Simulation summary

Sc2HfZrN4 in P2/m | r2SCAN | elastic stiffness constant C<sub>46</sub>: 9.7 GPa
NdSF in P4/nmm | r2SCAN | elastic stiffness constant C<sub>11</sub>: 180 GPa | elastic stiffness constant C<sub>12</sub>: 69.4 GPa | elastic stiffness constant C<sub>13</sub>: 77.8 GPa | elastic stiffness constant C<sub>33</sub>: 157 GPa | elastic stiffness constant C<sub>44</sub>: 55.1 GPa | elastic stiffness constant C<sub>66</sub>: 69.3 GPa
GaIr<sub>2</sub>O<sub>6</sub> in P321 | r2SCAN | elastic stiffness constant C<sub>11</sub>: 428 GPa | elastic stiffness constant C<sub>12</sub>: 205 GPa | elastic stiffness constant C<sub>13</sub>: 203 GPa | elastic stiffness constant C<sub>33</sub>: 278 GPa | elastic stiffness constant C<sub>44</sub>: 161 GPa | elastic stiffness constant C<sub>14</sub>: -4.7 GPa
La9Ni5O19 in Fmm2 | r2SCAN+U | elastic stiffness constant C<sub>11</sub>: 211 GPa | elastic stiffness constant C<sub>12</sub>: 92.0 GPa | elastic stiffness constant C<sub>13</sub>: 86.5 GPa | elastic stiffness constant C<sub>22</sub>: 208 GPa | elastic stiffness constant C<sub>23</sub>: 105 GPa | elastic stiffness constant C<sub>33</sub>: 200 GPa
GdSiO in R-3m | r2SCAN | elastic stiffness constant C<sub>11</sub>: 207 GPa | elastic stiffness constant C<sub>12</sub>: 81.7 GPa | elastic stiffness constant C<sub>13</sub>: 53.2 GPa | elastic stiffness constant C<sub>33</sub>: 192 GPa | elastic stiffness constant C<sub>44</sub>: 67.5 GPa | elastic stiffness constant C<sub>14</sub>: 6.4 GPa
V<sub>2</sub>Mo<sub>13</sub> in P-1 | r2SCAN | elastic stiffness constant C<sub>11</sub>: 438 GPa | elastic stiffness constant C<sub>12</sub>: 169 GPa | elastic stiffness constant C<sub>13</sub>: 183 GPa | elastic stiffness constant C<sub>22</sub>: 430 GPa | elastic stiffness constant C<sub>23</sub>: 192 GPa | elastic stiffness constant C<sub>33</sub>: 415 GPa
LaNiRhGa<sub>2</sub> in P4/nmm | r2SCAN | elastic stiffness constant C<sub>11</sub>: 177 GPa | elastic stiffness constant C<sub>12</sub>: 79.0 GPa | elastic stiffness constant C<sub>13</sub>: 90.8 GPa | elastic stiffness constant C<sub>33</sub>: 163 GPa | elastic stiffness constant C<sub>44</sub>: 40.4 GPa | elastic stiffness constant C<sub>66</sub>: 36.2 GPa
Pb<sub>7</sub>SnTe<sub>8</sub> in Fm-3m | r2SCAN+rVV10 | elastic stiffness constant C<sub>11</sub>: 126 GPa | elastic stiffness constant C<sub>12</sub>: 4.6 GPa | elastic stiffness constant C<sub>44</sub>: 15.7 GPa